Simulation summary

HSEsol run on La2FeSnO6 (R-3) (remark: not the ground state) finished: calculated Eg = 2.71 eV
HSE run on TiAu₂Cu intermetallic (P4/mmm), (110)-oriented surface, slab thickness = 4.2 Å finished: calculated Eg = 0.00 eV
HSE run on TaMnGe (tantalum manganese germanide) (P-62m), (10-10)-oriented surface, slab thickness = 22.2 Å finished: calculated Eg = 0.00 eV
HSE run on SnGe (P63/mmc), (0001) surface, 21.2 Å film, hydrogen-capped finished: calculated Eg = 0.32 eV
HSE run on NiCu₅ intermetallic (P-3m1), (10-10)-oriented surface, slab thickness = 6.5 Å finished: calculated Eg = 0.00 eV
HISS run on Ag₈Sn intermetallic (I4/mmm), (001)-oriented surface, slab thickness = 4.1 Å finished: calculated Eg = 0.00 eV
HISS run on Hf₃GaN (hafnium gallium nitride) (Cmcm), (110)-oriented surface, slab thickness = 12.7 Å finished: calculated Eg = 0.00 eV
HSEsol run on Al₄N₃P (Pm-3m) finished: calculated Eg = 1.62 eV
r²SCAN run on La3Fe2B2N3 (I4/mmm), (100) surface, 3.6 Å film finished: calculated Eg = 0.00 eV
DFT-LDA run on Ag₄Cu intermetallic (C2/m), (100)-oriented surface, slab thickness = 9.4 Å finished: calculated Eg = 0.00 eV
r²SCAN run on LaIr2GeP (P4/nmm), (100) surface, 4.1 Å film finished: calculated Eg = 0.00 eV
HSE run on Y3Ag2Ga (C2/m) finished: calculated Eg = 0.00 eV
vdW-DF-cx run on ScZr₄Cu intermetallic (P4/mmm) finished: calculated Eg = 0.00 eV
GGA-PBEsol run on Ba₂UCuO₆ (barium uranium copper oxide) (I4/m), (100)-oriented surface, slab thickness = 11.4 Å finished: calculated Eg = 0.37 eV
HSE run on Y₃Pt₂Ni intermetallic (P2₁/m), (010)-oriented surface, slab thickness = 8.7 Å finished: calculated Eg = 0.00 eV
HISS run on Pd₃Te₂ (palladium telluride) (R32), (0001)-oriented surface, slab thickness = 7.9 Å finished: calculated Eg = 0.00 eV